Calculated properties

YTaIr2Sb2 in Pmn21 by BLYP → hole mass (harmonic mean over directions) 0.482 m_e
CO₂ in No. 136, at 4 GPa by HSE06+D3 → hole mass (harmonic mean over directions) 2.187 m_e, median energy of the optical transitions 11.72 eV